First-principles data

Q: What does DFT-PBEsol give for Pt_Rh in RhPd7 (space group Fm-3m) (1 of 4 replaced)?
A: The lattice parameter along the a axis is 7.735 angstrom, the doped-site bond distance d_avg, averaged over the 12 nearest neighbours is 2.750 angstrom and the relative change in mean atomic volume is 0.310 %.

Task: estimate the DFT-PBEsol result for TlSbSe2 (space group P1).
Answer: lattice parameter along the a axis 4.087 angstrom, b 8.999 angstrom and unit-cell edge length c 12.48 angstrom

Q: What does DFT-HSE06 give for Sn substituting for Te (4-fold site) in Ga2Te5 (space group I4/m) (1 in 20)?
A: The lattice parameter along the a axis is 8.139 angstrom, the unit-cell edge length c is 6.891 angstrom, the doped-site bond distance d_avg, averaged over the 4 nearest neighbours is 3.144 angstrom and the relative change in mean atomic volume is -0.020 %.

Q: What does DFT-r2SCAN give for Fr2AgF6 (space group Fm-3m)?
A: The lattice parameter along the a axis is 9.237 angstrom.

Task: estimate the DFT-r2SCAN result for Li_Pd (next to 4 Mo and 8 Pd) in MgMoPd6 (space group P4/mmm) (1 of 24 replaced).
Answer: lattice parameter along the a axis 3.916 angstrom, unit-cell edge length c 7.791 angstrom, doped-site bond distance d_avg, averaged over the 12 nearest neighbours 2.704 angstrom and relative change in mean atomic volume -0.407 %

Q: What does DFT-HSE06 give for Ba_Cs (8-fold site) in Cs3MnH5 (space group I4/mcm) (1 of 12 replaced)?
A: The lattice parameter along the a axis is 8.391 angstrom, the unit-cell edge length c is 12.40 angstrom, the doped-site bond distance d_avg, averaged over the 8 nearest neighbours is 2.834 angstrom and the relative change in mean atomic volume is -2.038 %.

Task: estimate the DFT-r2SCAN result for YNi2GeP (space group I4mm).
Answer: lattice parameter along the a axis 3.937 angstrom and unit-cell edge length c 9.601 angstrom

Task: estimate the DFT-r2SCAN result for Ta_Nb in Nb2Cu3Si (space group P63/mmc) (1 of 12 replaced).
Answer: lattice parameter along the a axis 4.887 angstrom, unit-cell edge length c 7.841 angstrom, doped-site bond distance d_avg, averaged over the 16 nearest neighbours 2.875 angstrom and relative change in mean atomic volume -0.082 %

Q: What does DFT-PBEsol give for vanadium substituting for nickel in BaNiO3 (space group P63mc) (1 of 6 replaced)?
A: The lattice parameter along the a axis is 5.607 angstrom, the unit-cell edge length c is 4.782 angstrom, the doped-site bond distance d_avg, averaged over the 6 nearest neighbours is 1.885 angstrom and the relative change in mean atomic volume is 0.502 %.

Q: What does DFT-r2SCAN give for VPd3 (space group P63/mmc)?
A: The lattice parameter along the a axis is 5.473 angstrom, the unit-cell edge length c is 4.457 angstrom, the crystal density is 10.63 g/cc, the mean NN distance is 2.703 angstrom and the minimum nearest-neighbour distance is 2.697 angstrom.

Q: What does DFT-r2SCAN give for Li substituting for Au (site 2 of 3) in Pd2Au5Zn (space group Pbam) (10% Li)?
A: The lattice parameter along the a axis is 5.696 angstrom, the b is 11.39 angstrom, the unit-cell edge length c is 3.961 angstrom, the doped-site bond distance d_avg, averaged over the 12 nearest neighbours is 2.796 angstrom and the relative change in mean atomic volume is -1.892 %.

Task: estimate the DFT-r2SCAN result for Sn2Si3 (space group Cm).
Answer: lattice parameter along the a axis 13.83 angstrom, b 4.142 angstrom and unit-cell edge length c 10.22 angstrom

Task: estimate the DFT-HSE06 result for Cl_S (next to 2 Cu and 1 V) in RbCu2VS4 (space group Ama2) (1 of 16 replaced).
Answer: lattice parameter along the a axis 7.585 angstrom, b 18.58 angstrom, unit-cell edge length c 5.513 angstrom, doped-site bond distance d_avg, averaged over the 3 nearest neighbours 2.623 angstrom and relative change in mean atomic volume 1.972 %

Task: estimate the DFT-r2SCAN result for La_Sr in Sr2Pt3NiAl4 (space group C222) (1 of 6 replaced).
Answer: lattice parameter along the a axis 6.157 angstrom, b 6.187 angstrom, unit-cell edge length c 10.12 angstrom, doped-site bond distance d_avg, averaged over the 17 nearest neighbours 3.346 angstrom and relative change in mean atomic volume -0.192 %

Task: estimate the DFT-r2SCAN result for Br substituting for Se (site 2 of 3) in Pb6Se5Te (space group Pmmm) (1 in 20).
Answer: lattice parameter along the a axis 4.420 angstrom, b 6.274 angstrom, unit-cell edge length c 13.26 angstrom, doped-site bond distance d_avg, averaged over the 6 nearest neighbours 3.291 angstrom and relative change in mean atomic volume 0.699 %

Q: What does DFT-r2SCAN give for Cd substituting for Sn in A15 Mo3Sn (space group Pm-3n) (1 in 8)?
A: The lattice parameter along the a axis is 5.089 angstrom, the doped-site bond distance d_avg, averaged over the 12 nearest neighbours is 2.835 angstrom and the relative change in mean atomic volume is -0.239 %.

Q: What does DFT-r2SCAN give for Y3Sc4N7 (space group R-3m)?
A: The lattice parameter along the a axis is 3.304 angstrom and the unit-cell edge length c is 56.68 angstrom.

Task: estimate the DFT-r2SCAN result for Na_Rb in RbSn2Br5 (space group Fmmm) (1 of 4 replaced).
Answer: lattice parameter along the a axis 11.89 angstrom, b 11.92 angstrom, unit-cell edge length c 14.88 angstrom, doped-site bond distance d_avg, averaged over the 10 nearest neighbours 3.530 angstrom and relative change in mean atomic volume -2.224 %

Task: estimate the DFT-r2SCAN result for Ta4Rh (space group I4/m).
Answer: lattice parameter along the a axis 7.176 angstrom, unit-cell edge length c 3.316 angstrom, crystal density 16.08 g/cc, mean NN distance 2.799 angstrom and minimum nearest-neighbour distance 2.799 angstrom

Task: estimate the DFT-r2SCAN result for Mg_Ca in Ca2LaAl9 (space group R-3m) (1 of 8 replaced).
Answer: lattice parameter along the a axis 5.640 angstrom, unit-cell edge length c 26.59 angstrom, doped-site bond distance d_avg, averaged over the 16 nearest neighbours 3.326 angstrom and relative change in mean atomic volume -0.729 %

Q: What does DFT-r2SCAN give for NbRh3Co3Al (space group Amm2)?
A: The lattice parameter along the a axis is 4.198 angstrom, the b is 5.331 angstrom, the unit-cell edge length c is 9.175 angstrom, the crystal density is 9.792 g/cc, the mean NN distance is 2.553 angstrom and the average bond length from Nb to its 12 closest atoms is 2.644 angstrom.

Task: estimate the DFT-HSE06 result for Fr2VOF5 (space group I4mm).
Answer: lattice parameter along the a axis 6.512 angstrom, unit-cell edge length c 9.510 angstrom, crystal density 5.006 g/cc, mean NN distance 2.116 angstrom and minimum nearest-neighbour distance 1.591 angstrom

Q: What does DFT-r2SCAN give for Rh_Co in SrIrCoSi2 (space group I-4m2) (1 of 5 replaced)?
A: The lattice parameter along the a axis is 4.052 angstrom, the unit-cell edge length c is 10.60 angstrom, the doped-site bond distance d_avg, averaged over the 4 nearest neighbours is 2.406 angstrom and the relative change in mean atomic volume is 0.809 %.

Q: What does r²SCAN+D3(BJ) give for Ta2S (space group P4/nmm)?
A: The lattice parameter along the a axis is 3.304 angstrom, the unit-cell edge length c is 9.197 angstrom, the crystal density is 13.03 g/cc, the mean NN distance is 2.578 angstrom and the mean interlayer d-spacing is 9.197 angstrom.